DFT results

clean W(110), tetraisopropoxohafnium adsorbed on a full inhibitor layer of acetylacetone (enol) (bound by Hacac → C5H7O2* + ½ H2; 2.7 per nm²), less one molecule per cell,, 1.48 nm² cell / r2SCAN+rVV10 / nearest-neighbor distance from the molecule's O to surface W 2.12 angstrom / nearest-neighbour distance from the molecule's Hf to inhibitor O 2.14 angstrom / h(Hf) of the precursor above the uppermost heavy atom of the unperturbed layer 0.4 angstrom / q_Bader of the adsorbed molecule 0.01 e